{"formula": "ScNbC₂", "sg": "R3̄m, rhombohedral", "case": "neutral scandium-on-niobium antisite defect (Sc_Nb), pure-element reservoirs, 28-atom supercell", "xc": "DFT (PBEsol)", "formation enthalpy [eV]": 1.33}
{"formula": "InGa5P2As4", "sg": "Pm", "case": "neutral As-on-Ga antisite (site 5 of 5), 24-atom cell, from the pure elements", "xc": "PET-OMAD-S (machine-learned potential)", "formation enthalpy [eV]": 1.78}
{"formula": "defect chalcopyrite CdGa2Se4", "sg": "I-4", "case": "neutral Se vacancy, under +3% of biaxial strain in the (001) plane, 35-atom cell, from the pure elements", "xc": "DFT-LDA", "remark": "doubtful: it includes the strain energy of another functional's geometry", "formation enthalpy [eV]": 2.56}
{"formula": "stannite Cu2CdGeSe4", "sg": "I-42m", "case": "neutral Ge-on-Cd antisite, 32-atom cell, from the pure elements", "xc": "optB88-vdW", "remark": "doubtful: it includes the strain energy of another functional's geometry", "formation enthalpy [eV]": 1.29}
{"formula": "ordered Hf₀.₂₅Zr₀.₇₅N", "sg": "C2/m, monoclinic", "case": "neutral vacant hafnium site (Va_Hf), pure-element reservoirs, 32-atom supercell", "xc": "DFT (PBEsol)", "formation enthalpy [eV]": 3.03}
{"formula": "ordered Sn₀.₅Si₀.₅O₂", "sg": "Cmmm, orthorhombic", "case": "neutral native oxygen interstitial (Oᵢ), pure-element reservoirs, 24-atom supercell", "xc": "SevenNet-0 (machine-learned potential)", "formation enthalpy [eV]": 1.57}
{"formula": "Sn3GeO8", "sg": "Pmm2", "case": "neutral O vacancy (site 8 of 8), 24-atom cell, from the pure elements", "xc": "DFT (PBE)", "formation enthalpy [eV]": 3.60}
{"formula": "ordered In₀.₄Ga₀.₄Al₀.₂As", "sg": "Cm, monoclinic", "case": "neutral aluminum-on-indium antisite defect (Al_In) (site 2 of 2), pure-element reservoirs, 30-atom supercell", "xc": "PBE+D3(BJ)", "remark": "doubtful: it includes the strain energy of another functional's geometry", "formation enthalpy [eV]": -0.51}
{"formula": "chalcopyrite CGSe", "case": "neutral vacant copper site (Va_Cu), pure-element reservoirs, 32-atom supercell", "xc": "MACE-MPA-0 (machine-learned potential)", "formation enthalpy [eV]": 0.20}
{"formula": "barium metatitanate", "sg": "Pm, monoclinic", "case": "neutral vacant oxygen site (Va_O) (next to 2 Ti), pure-element reservoirs, 30-atom supercell", "xc": "DFT (PBEsol)", "formation enthalpy [eV]": 5.50}
{"formula": "InGaNAs", "sg": "R3m", "case": "neutral Ga vacancy, 28-atom cell, from the pure elements", "xc": "DFT (PBEsol)", "formation enthalpy [eV]": 2.47}
{"formula": "GaAl₂PAs₂", "sg": "P3m1, trigonal", "case": "neutral aluminum-on-phosphorus antisite defect (Al_P), pure-element reservoirs, 24-atom supercell", "xc": "PET-MAD-S 1.6 (machine-learned potential)", "formation enthalpy [eV]": 4.51}
{"formula": "Pb₃ZrTi₂O₉", "sg": "Cmm2, orthorhombic", "case": "neutral zirconium-on-titanium antisite defect (Zr_Ti), pure-element reservoirs, 30-atom supercell", "xc": "optB86b-vdW", "remark": "doubtful: it includes the strain energy of another functional's geometry", "formation enthalpy [eV]": -0.74}
{"formula": "Hf3ZrO8", "sg": "I-42m", "case": "neutral Hf vacancy (site 1 of 2), 24-atom cell, from the pure elements", "xc": "DFT (PBE)", "formation enthalpy [eV]": 15.94}
{"formula": "TaNbVN₃", "sg": "Amm2, orthorhombic", "case": "neutral vanadium-on-niobium antisite defect, pure-element reservoirs, 30-atom supercell", "xc": "r2SCAN meta-GGA", "remark": "doubtful: it includes the strain energy of another functional's geometry", "formation enthalpy [eV]": 0.23}
{"formula": "TaWS₂Se₂", "sg": "P6̄m2, hexagonal", "case": "neutral interstitial lithium (Liᵢ), pure-element reservoirs, 24-atom supercell", "xc": "revTPSS", "remark": "doubtful: it includes the strain energy of another functional's geometry", "formation enthalpy [eV]": -1.52}